crystal	space group	system	method	result
ThTe2Br2(001) slab	C2/m	-	HSE06, as a correction to r2SCAN+rVV10	HSE06 ionisation potential (IP) 5.45 eV; depth of the HSE06 conduction band edge below the vacuum level at the most stable surface 4.88 eV
GaCsS2-mC16(010) slab	-	-	HSE06, as a correction to r2SCAN+rVV10	HSE06 ionisation potential (IP) 5.45 eV; electron affinity (EA) from the HSE06 hybrid functional 1.03 eV
ordered Ga0.5Al0.5N(10-10) slab	P3m1	-	HSE06, as a correction to r2SCAN+rVV10	HSE06 ionisation potential (IP) 6.48 eV; depth of the HSE06 conduction band edge below the vacuum level at the most stable surface 2.23 eV
CdInSbTe	R3m	(01-18) surface	HSE06, as a correction to r2SCAN+rVV10	HSE06 ionisation potential (IP) 5.13 eV; electron affinity (EA) from the HSE06 hybrid functional 4.13 eV